Calculated properties

According to r²SCAN+rVV10, from the optical spectrum, Er₇Ga₂Si₆ [Immm] (wavelength: 633, thickness: 10) has a plasma frequency of the Drude term of 3.24 eV.

At the DFT-r2SCAN level, the (011) Mg₂Os₄Si₅ surface [Ibam] shows a surface energy γ of 0.95 J/m2.

According to DFT-HSE06, GeLiRuV [F-43m] (temperature: 300) has a κph at 300 K along the most thermally conductive direction, from the BTE at the HSE06 level of 27.10 W m⁻¹ K⁻¹, an isotopically pure mean κL at 300 K (HSE06, BTE) of 30.37 W m⁻¹ K⁻¹, a 4-phonon scattering normalised by total scattering for heat-transporting modes at 300 K (phonon Boltzmann equation, HSE06 hybrid DFT) of 4.9 %, a thermal-conductivity-weighted median phonon mean free path at 300 K from HSE06 BTE calculations of 55.9 nm, a κL along a at 300 K (HSE06, BTE) of 27.10 W m⁻¹ K⁻¹ and a κL along b at 300 K (BTE, HSE06) of 27.10 W m⁻¹ K⁻¹.

At the r²SCAN+rVV10 level, the (10-11) BeK₄Sb₂ surface [R-3m] shows a surface energy γ of 0.25 J/m2.